compound; symmetry; system; functional; remark; result
dhcp Pd; P63/mmc; -0.8% uniaxial strain along [11-20]; MEAM (force field); -; lowest zone-center optical phonon frequency (negative if imaginary) 61.12 cm-1
sodium oxide NaO; P63/mmc, #194; at 4.5 GPa; DFT (PBEsol); -; "lowest zone-center optical phonon frequency (negative if imaginary) 122.4 cm-1; one-third of the trace of the high-frequency dielectric tensor 2.717; isotropically averaged refractive index n(λ → ∞) 1.648; birefringence Δn (ne − no) 0.209"
intermetallic HfIrCu; Cmcm, #63; ε_biax = -2.25% in the (010) plane; PET-MAD-S 1.6 (machine-learned potential); -; lowest zone-center optical phonon frequency (negative if imaginary) 88.56 cm-1
tungsten aluminum oxide WAlO4; Cmmm, #65; -; DFT (PBEsol); -; lowest zone-center optical phonon frequency (negative if imaginary) 146.7 cm-1
AsB2N; P-4m2, #115; ε_biax = +1.5% in the (001) plane; DFT (PBEsol); -; lowest zone-center optical phonon frequency (negative if imaginary) 303.9 cm-1
LiI; P-3m1; +1% uniaxial strain along [1-100]; r2SCAN+D3(BJ); -; lowest zone-center optical phonon frequency (negative if imaginary) 47.09 cm-1
Cl2O4PbSb2Sr; Amm2, #38; -; DFT (PBEsol); -; "lowest zone-center optical phonon frequency (negative if imaginary) 74.65 cm-1; one-third of the trace of the high-frequency dielectric tensor 5.046; isotropically averaged refractive index n(λ → ∞) 2.246"
intermetallic IrNiCuAl3; P4mm, #99; -; HSE12; -; lowest zone-center optical phonon frequency (negative if imaginary) 108.1 cm-1
Mn2Ge; P63/mmc; +1% biaxial strain in the (0001) plane; DFT (PBEsol); -; lowest zone-center optical phonon frequency (negative if imaginary) 34.72 cm-1
intermetallic V6Mo3MnCr2; Cmmm, #65; -; PET-OMat-S (machine-learned potential); -; lowest zone-center optical phonon frequency (negative if imaginary) 144.6 cm-1
yttrium tin sulfide Y2SnS4; C2/m, #12; -; MACE-MPA-0 (machine-learned potential); -; lowest zone-center optical phonon frequency (negative if imaginary) 23.70 cm-1
rubidium magnesium rhodium hydride RbMgRhH6; F-43m, #216; -; DFT (PBEsol); doubtful: two programs disagree under PBEsol; lowest zone-center optical phonon frequency (negative if imaginary) -119.4 cm-1